Simulation summary

At the DFT-PBEsol level, InScZnO4 (R3m) (+2% biaxial strain in the (0001) plane, other dimensions held) shows a strain-induced change in total energy of 10.86 meV per atom and a direction-averaged in-plane stress σip (positive for tension) of 7.334 GPa.

According to HSEsol, GeBi2S2Te2 (Imm2) has a calculated VBM–CBM gap of 0.00 eV.

At the B1WC level, Rb2Na2Au2SbP (Pm) shows a calculated smallest valence-to-conduction band gap at the same k-point of 1.504 eV and a median of the optical transition energies of 3.581 eV.

According to MACE-MPA-0 (machine-learned potential), orthorhombic Pd2Mg4YSr (Amm2) has a lowest Γ-point phonon frequency excluding acoustic modes (imaginary reported as negative) of 67.60 cm⁻¹.